Computed values

Formula; System; Theory; Remark; Vertical level above valence band of 4H-SiC (charge +3 to +2) [eV]; Relaxation energy after the vertical transition (charge +3 to +2) [eV]; Mass-weighted displacement ΔQ between the charge states (+3/+2) [amu^½ Å]
Si on C's site near the interface of nitrided SiO2 on the polar faces of 4H-SiC; 0.7 Å into the 4H-SiC from interface 1, the Si face, (0001), of 4H-SiC against nitrided SiO2, at a site bonded to 4 Si; HSE06; "one site in one model; one charge is only metastable; includes a wider rearrangement of the stack; its rebonding leaves an atom further out short of a bond; this method missed its lab check; includes rebonding"; 1.34; 1.98; 24.2